DFT-HSE06 predicts that a complex of Al incorporated on the Si sublattice and a C antisite on the Si site in zinc-blende SiC (3C polytype, charge 0, spin 1/2, about Cs symmetry, nucleus: C with 1 C at 1.69 Å and 3 Si at 1.92 to 1.93 Å, 2.6 Å from the atom with the most spin) has an A_iso(¹³C) of 25.1 MHz, a ¹³C anisotropic hyperfine parameter b (A∥ = a + 2b) of 6.32 MHz, a local spin population from Voronoi analysis of 0.056 electrons, a l = 0 projected spin population in the atom's PAW sphere of 0.005 electrons and a p-orbital spin population in the atom's PAW sphere of 0.034 electrons.
PBEsol on HSE06 geometries predicts that a complex of As at a substitutional site and a native C interstitial in diamond (C) (charge +2, spin 1/2, about Cs symmetry, nucleus: C with 3 C at 1.52 to 1.53 Å and 1 As at 1.81 Å, 4.11 Å from the atom with the most spin) has an A_iso(¹³C) of 19.9 MHz, a ¹³C anisotropic hyperfine parameter b (A∥ = a + 2b) of 5.02 MHz and a local spin population from Voronoi analysis of 0.039 electrons.